DFT results

## AgNi(CN)<sub>4</sub> [Cmcm]
r2SCAN+rVV10 results
density: 2.84 g/cm³
energy above competing phases: 545 meV/atom
cohesive energy: 5.28 eV/atom

## Cu16Ga15RuSe24S8 [P1]
r²SCAN results
net magnetic moment: 0.00 μB per atom

## Pd-Au compound Pd<sub>8</sub>Au<sub>3</sub> [C2/m], (40-3)-oriented surface
r²SCAN results
surface energy: 1.60 J/m²

## NbW [Cmmm]
RPBE results
remark: +1.09 eV on another face
adsorption energy of C by RPBE: 0.82 eV

## Li-Ca-Ga compound LiCa<sub>4</sub>Ga [F-43m], (111)-oriented surface
r²SCAN results
surface energy: 0.53 J/m²

## ZnBeSi<sub>2</sub>N<sub>4</sub> [I-4]
HSE06 results
volume: 9.3 Å³ per atom

## BaNiF4 [Cmc21]
r²SCAN results
net magnetic moment: 0.00 μB per atom

## barium palladium phosphide Ba<sub>2</sub>Pd<sub>3</sub>P<sub>3</sub> [Immm], (116)-oriented surface
r²SCAN results
remark: on (116), S next to Ba, H to Pd
barrier to splitting adsorbed H2S in r2SCAN: 0.00 eV
energy of H2S's fragments side by side in r2SCAN: -0.83 eV
transition-state energy for splitting H2S in r2SCAN: -0.716 eV

## Bi<sub>4</sub>As<sub>2</sub>S<sub>3</sub> [P-3m1]
r2SCAN+D3 results
exfoliation energy: 20.1 meV/Å²

## Tm-Fe-Al compound TmFeAl [Amm2]
r²SCAN results
shear modulus: 62 GPa
Young's modulus: 151 GPa

## indium niobium oxide InNbO<sub>4</sub> [C2/m], (001)-oriented surface
the study of adsorption in HSE06+D4 (starting from r2SCAN's structures) results
adsorption energy of OH by HSE06+D4: 2.20 eV

## HoNi5Ga7 [Imm2], (011) surface
RPA, on RPBE's structures results
adsorption energy of CO in the RPA: -1.15 eV

## Sc-Ag-Zn compound Sc<sub>2</sub>Ag<sub>2</sub>Zn<sub>15</sub> [R-3m], (0001)-oriented surface
r²SCAN results
remark: on the ScZn3 side of (0001), C next to Sc, H to Sc and Zn
barrier to splitting adsorbed CH4 in r2SCAN: 1.12 eV
barrier to splitting gaseous CH4 in r2SCAN: 0.983 eV
transition-state energy for splitting CH4 in r2SCAN: 0.98 eV

## Hf2CoGe2 [C2/m], (20-1) surface, no spin
r²SCAN results
surface energy: 1.65 J/m²

## one-dimensional long-period superstructure PdCu<sub>3</sub> (117) [P4/mmm]
RPBE results
remark: on (117), next to Cu and Pd
energy of H2's fragments side by side in RPBE: -0.29 eV

## Cu<sub>2</sub>ZnSnTeSe<sub>3</sub> [P1], carriers: holes
HSE06 results
hole mass in HSE06, in the lightest direction: 0.34 mₑ
hole mass in HSE06, in the heaviest direction: 0.99 mₑ
assured density-of-states mass of the holes in HSE06: 0.49 mₑ
complexity factor of the holes in HSE06: 1.0
assured complexity factor of the holes in HSE06: 1.0
least vertical distance from the holes' band to the next, near its edge, in HSE06: 0.05 eV